crystal & case & theory & remark & result \\
\hline
SiO2 on Si0.75Ge0.25(001) pseudomorphic to Si & Ge vacancy (charge -1; spin moment 1 μB; 2.1 Å into the Si0.75Ge0.25 from the interface; nearest its centre are Si at 0.8 Å, Si at 2.1 Å and O at 2.2 Å) in a stack & PBEsol on HSE06 geometries & atoms' shifts narrowly missed their lab check; one small model of the interface; the alloy is an ordered stand-in & defect-induced Si 2p core-level binding energy shift (initial-state approximation, single atom at 4.1 Å from the defect centre, lower-valued of 2 groups there) -0.36 eV; initial-state ΔBE(Si 2p) due to the defect (single atom, higher ΔBE of 2 site types 4.1 Å from defect center) -0.25 eV \\
Al2O3/SiO2 gate stack on Si(001) & Si dangling bond (backed by two Si and one O) (charge 0; spin moment 1 μB; 0.6 Å into the Si from the Si/SiO2 interface at the channel's upper face; nearest its centre are Si at 0.0 Å, O at 1.6 Å and Si at 2.3 Å) in a stack & PBEsol on HSE06 geometries & atoms' shifts narrowly missed their lab check; one small model of the interface & initial-state Si 2p XPS shift produced by the defect at a single atomic site 0.0 Å from its center 0.13 eV; initial-state O 1s XPS shift produced by the defect at a single atomic site 1.6 Å from its center 0.11 eV; initial-state contribution to the defect-induced Si 2p binding-energy shift ΔEB, averaged over 2 atoms at a distance of 2.3 Å from the defect center 0.06 eV; initial-state Si 2p XPS shift produced by the defect at a single atomic site 3.2 Å from its center 0.04 eV; initial-state O 1s XPS shift produced by the defect at a single atomic site 3.5 Å from its center 0.01 eV; initial-state contribution to the defect-induced Si 2p binding-energy shift ΔEB, averaged over 2 atoms at a distance of 3.7 Å from the defect center 0.01 eV \\
SiO2 on (11-20)-oriented SiC (4H polytype) & O vacancy (charge +1; spin moment 1 μB; 0.6 Å into the amorphous SiO2 from the interface; nearest its centre are Si at 1.5 Å, Si at 1.6 Å and O at 2.2 Å) in a stack & PBEsol on HSE06 geometries & atoms' shifts narrowly missed their lab check; one small model of the interface & initial-state Si 2p XPS shift produced by the defect at a single atomic site 1.5 Å from its center 0.97 eV; initial-state Si 2p XPS shift produced by the defect at a single atomic site 1.6 Å from its center 0.71 eV; initial-state O 1s XPS shift produced by the defect at a single atomic site 2.2 Å from its center 1.33 eV; initial-state O 1s XPS shift produced by the defect at a single atomic site 2.3 Å from its center 0.85 eV; initial-state C 1s XPS shift produced by the defect at a single atomic site 2.6 Å from its center 0.90 eV; initial-state O 1s XPS shift produced by the defect at a single atomic site 2.8 Å from its center 0.70 eV \\
SiO2 on Si(111) & interstitial H (charge +1; 9.0 Å into the Si from the interface; nearest its centre are H at 0.0 Å, Si at 1.6 Å and Si at 1.6 Å) in a stack & PBEsol on HSE06 geometries & atoms' shifts narrowly missed their lab check; one small model of the interface & initial-state contribution to the defect-induced Si 2p binding-energy shift ΔEB, averaged over 2 atoms at a distance of 4.0 Å from the defect center 0.30 eV; initial-state contribution to the defect-induced Si 2p binding-energy shift ΔEB, averaged over 2 atoms at a distance of 4.1 Å from the defect center 0.30 eV \\
HfO2/SiO2 on Si(001) & interstitial H (charge +1; 0.9 Å into the Si from the Si/SiO2 interface at the channel's upper face; nearest its centre are H at 0.0 Å, Si at 1.6 Å and Si at 1.6 Å) in a stack & PBEsol on HSE06 geometries & atoms' shifts narrowly missed their lab check; one small model of the interface & initial-state ΔBE(Si 2p) due to the defect (single atom, higher ΔBE of 2 site types 4.0 Å from defect center) 0.34 eV; initial-state Si 2p XPS shift produced by the defect at a single atomic site 4.1 Å from its center 0.29 eV \\
pseudomorphic Si0.5Ge0.5 on Si(001) & Ge vacancy (charge -2; 2.1 Å into the Si0.5Ge0.5 from the interface; nearest its centre are Si at 1.1 Å, Si at 2.1 Å and Ge at 2.1 Å) in a stack & PBEsol on HSE06 geometries & atoms' shifts narrowly missed their lab check; one small model of the interface & initial-state contribution to the defect-induced Si 2p binding-energy shift ΔEB, averaged over 2 atoms at a distance of 3.7 Å from the defect center -0.28 eV; initial-state Si 2p XPS shift produced by the defect at a single atomic site 3.8 Å from its center -0.48 eV; initial-state contribution to the defect-induced Ge 2p binding-energy shift ΔEB, averaged over 2 atoms at a distance of 3.9 Å from the defect center -0.47 eV; initial-state contribution to the defect-induced Si 2p binding-energy shift ΔEB, averaged over 3 atoms at a distance of 3.9 Å from the defect center -0.52 eV; initial-state Si 2p XPS shift produced by the defect at a single atomic site 4.4 Å from its center -0.35 eV \\
Hf0.5Zr0.5O2/SiO2 gate stack on Si(001) & interstitial H (charge -1; 2.2 Å into the amorphous SiO2 from the SiO2/Hf0.5Zr0.5O2 interface nearest the channel's lower face; nearest its centre are H at 0.0 Å, Si at 1.4 Å and O at 2.4 Å) in a stack & PBEsol on HSE06 geometries & atoms' shifts narrowly missed their lab check; one small model of the interface & initial-state Si 2p XPS shift produced by the defect at a single atomic site 1.4 Å from its center -1.00 eV; defect-induced O 1s core-level binding energy shift (initial-state approximation, single atom at 2.4 Å from the defect centre, lower-valued of 2 groups there) -1.35 eV; initial-state ΔBE(O 1s) due to the defect (single atom, higher ΔBE of 2 site types 2.4 Å from defect center) -0.81 eV; defect-induced O 1s core-level binding energy shift (initial-state approximation, single atom at 2.5 Å from the defect centre, lower-valued of 2 groups there) -0.33 eV; initial-state ΔBE(O 1s) due to the defect (single atom, higher ΔBE of 2 site types 2.5 Å from defect center) -0.26 eV; defect-induced O 1s core-level binding energy shift (initial-state approximation, single atom at 2.7 Å from the defect centre, lower-valued of 2 groups there) -0.52 eV \\
Si4O5N2/Si(001) & O vacancy with added H (charge +1; 0.1 Å into the Si from the interface; nearest its centre are Si at 0.9 Å, H at 1.0 Å and Si at 2.1 Å) in a stack & PBEsol on HSE06 geometries & atoms' shifts narrowly missed their lab check; one small model of the interface & initial-state Si 2p XPS shift produced by the defect at a single atomic site 0.9 Å from its center -0.25 eV; initial-state Si 2p XPS shift produced by the defect at a single atomic site 2.1 Å from its center 0.33 eV; initial-state O 1s XPS shift produced by the defect at a single atomic site 2.5 Å from its center 0.41 eV; initial-state Si 2p XPS shift produced by the defect at a single atomic site 2.8 Å from its center 0.51 eV; initial-state Si 2p XPS shift produced by the defect at a single atomic site 3.0 Å from its center 0.44 eV; defect-induced O 1s core-level binding energy shift (initial-state approximation, single atom at 3.0 Å from the defect centre, lower-valued of 2 groups there) 0.22 eV \\
SiO2 on relaxed Si0.25Ge0.75(001) & Ge dangling bond (backed by two Si and one Ge) (charge -1; 0.7 Å into the Si0.25Ge0.75 from the interface; nearest its centre are Ge at 0.0 Å, Si at 2.4 Å and Si at 2.5 Å) in a stack & PBEsol on HSE06 geometries & atoms' shifts narrowly missed their lab check; one small model of the interface; the alloy is an ordered stand-in & initial-state Si 2p XPS shift produced by the defect at a single atomic site 4.1 Å from its center -0.27 eV; initial-state O 1s XPS shift produced by the defect at a single atomic site 4.1 Å from its center -0.28 eV; initial-state Ge 2p XPS shift produced by the defect at a single atomic site 4.3 Å from its center -0.24 eV; initial-state Si 2p XPS shift produced by the defect at a single atomic site 4.3 Å from its center -0.23 eV \\